PBEsol + Boltzmann transport with a constant mean free path gives CuSe in Cmcm (r2SCAN structure, axes a < b < c) (remark: the same calculation in r2SCAN missed its lab check; so anisotropic that a polycrystal's value can lie far from the mean) an apparent carrier density from the size of the mean Hall coefficient at 295 K of 1.09 ×10²² cm⁻³ and a Hall mobility at 295 K per nm of mean free path of 2.35 cm²/(V s). harmonic transition-state theory on optB88-vdW//rev-vdW-DF2 gives CH3C(O)CHC(CH2)O(ads) → CH2C(O)CHC(CH2)O(ads) + H(ads) on the Mo(321) surface (remark: the same calculation in rev-vdW-DF2 missed its lab check on barriers) a log10 of the forward rate constant in s⁻¹ (200 °C) of 7.4, a log10 of the forward rate constant in s⁻¹ (300 °C) of 8.3, a log10 of the forward rate constant in s⁻¹ (400 °C) of 9.0 and a log10 of the backward rate constant in s⁻¹ (300 °C, per site at unit coverages) of 4.4. LDA gives wz-AlN:Mg,Ta with 16.7% Mg and 8.33% Ta as percentages of all cation sites (film orientation (0001), biaxial strain +3%, one Al36Mg8Ta4N48 SQS, switching path: uniform, via layered hexagonal) (remark: the same calculation in r2SCAN+rVV10 missed its lab check; real films switch at far lower fields) an intrinsic coercive field from the path's steepest slope (forward) of 11.7 MV/cm and an intrinsic coercive field from the path's steepest slope (backward) of 10.3 MV/cm. B3LYP-D4/C-PCM gives the first intermediate in the aqueous cleavage of the Si-O bond of SiF3-OSO2OH (a cluster model of SiO2 in sulfuric acid) by F⁻ (3 further explicit waters, etchant at 1 mol/L, associative path; at this point: adduct) a Si-O distance (bond to the leaving group) of 1.686 Å. r2SCAN+rVV10 predicts that a freestanding Hf0.5Zr0.5O2 membrane with (101) faces and 6 cation layers, derived from the tetragonal P42/nmc polymorph (indexed on a 3.6 × 3.6 × 5.2 Å cell, Hf and Zr in alternate planes, bare, doped with 1 Ge for Hf per 45 Å² cell, dopants in the second cation layer) (remark: not checked against measurements) has a solution energy (taking up rutile GeO2 and giving off monoclinic HfO2) of 0.186 eV per Ge and a change on doping in the vacuum-level step (face near the dopants minus far face) of 0.10 eV. LC-ωPBE-D3(BJ)/SMD//B3LYP-D4 gives the aqueous oxidation of the Si-As bond of SiH2(OH)-AsH2 (a cluster model of arsenic-doped silicon) by peracetic acid (3 further explicit waters, etchant at 1 mol/L, multistep oxidation) (remark: this method missed its lab check) a Gibbs energy of the product complex relative to the separated reactants (25 °C) of -371.2 kJ/mol. r2SCAN+rVV10 gives a single Rh adatom at a B-type step on Rh(111) (remark: this method missed its lab check on barriers; the slab's magnetism may be an artefact) a hopping barrier on the upper terrace of 0.201 eV, a hopping barrier along the step's foot of 0.599 eV, a barrier for descending the step by a hop, from its upper edge of 0.571 eV, a Ehrlich-Schwoebel barrier by a hop (descent saddle less terrace saddle) of 0.462 eV, a barrier for descending the step by exchange, from its upper edge of 0.236 eV and a Ehrlich-Schwoebel barrier by exchange (descent saddle less terrace saddle) of 0.127 eV. r2SCAN gives wz-AlN:Zn,Zr with 8.33% Zn and 8.33% Zr as percentages of all cation sites (0 GPa, Al40Zn4Zr4N48 quasirandom supercell, single configuration, one polar domain) (remark: not checked against measurements) a piezoelectric constant e33 of 1.69 C/m², a piezoelectric constant e31 of -0.64 C/m², a piezoelectric constant e15 of -0.32 C/m² and a piezoelectric constant e31,f of a clamped film of -1.23 C/m². HSE06 predicts that a Ge_{Zr} center in m-zirconia (charge +1, spin 1/2, about C1 symmetry, nucleus: O with 1 Ge at 1.92 Å and 3 Zr at 2.26 to 2.79 Å, 2.47 Å from the atom with the most spin) has a principal ¹⁷O hyperfine value (smallest in size) of 0.40 MHz, a principal ¹⁷O hyperfine value (middle in size) of 0.67 MHz, a principal ¹⁷O hyperfine value (largest in size) of -50.2 MHz and a core-polarization part of the isotropic ¹⁷O hyperfine coupling of 14.4 MHz. HSE06 on r2SCAN geometries predicts that an In atom (bonded to 4 O; to 5 O without the defect; 3.93 Å from the defect) at interstitial H (charge -1; as a hydroxyl; nearest metals Ga at 2.3 Å, Ga at 2.4 Å, Zn at 2.4 Å, In at 2.6 Å and Zn at 2.7 Å) in InGaZnO4 in the amorphous phase (remark: such values missed their lab check, which had only other elements; a learned potential made the glass; it may ionize in a larger cell; metals trap two of the electrons, and in HSE06 such forms are almost never as stable as charge +1; includes a lasting rearrangement of the glass; the sign means little, as η is near 1) has a quadrupole coupling C_Q of ¹¹⁵In of -45 MHz. rev-vdW-DF2//r2SCAN+rVV10 gives a neutral Ge atom on Si's site in 4H-SiC(000-1):H surface (slab area 0.98 nm² per cell) (remark: r2SCAN+rVV10 missed its lab check) a segregation energy from the sixth atomic layer to the second atomic layer (negative if favourable) of -0.04 eV and a segregation energy from the sixth atomic layer to the fourth atomic layer (negative if favourable) of 0.03 eV. DD-PBE0 on r2SCAN geometries predicts that an added Ca atom in a-InGaZnO4 (charge state q = +2, arithmetic mean over cells) (remark: not checked against measurements; a learned potential made the glass; a lower path may be missing) has a barrier to migrate 10 Å from its lowest site of 3.06 eV.